First-principles data

Task: estimate the HSE06 on r2SCAN geometries result for an O atom (bonded to 4 Zn; 3.52 Å from the defect) at interstitial H (charge -1; as a hydroxyl; nearest metals Zn at 2.3 Å, Zn at 2.4 Å, Zn at 2.5 Å, Zn at 2.5 Å and Zn at 2.5 Å) in amorphous In-Zn-O with In:Zn = 1:3 (remark: such values missed their lab check; a learned potential made the glass; it may ionize in a larger cell; metals trap two of the electrons, and in HSE06 such forms are almost never as stable as charge +1).
Answer: electric quadrupole coupling constant C_Q of the O-17 nucleus 1.68 MHz